[DFT (PBEsol)] Pt₆Ge₂S (P6̄2m): density of states within about 0.2 eV of the Fermi energy = 0.301 states/eV per atom, G_VRH = 30.25 GPa, Young's modulus (Voigt–Reuss–Hill average) = 85.60 GPa, elastic modulus C11 = 229.2 GPa, elastic modulus C12 = 200.8 GPa, elastic modulus C13 = 138.1 GPa
[WC] Mg₃Se₂Te (Imm2): computed direct band gap = 1.970 eV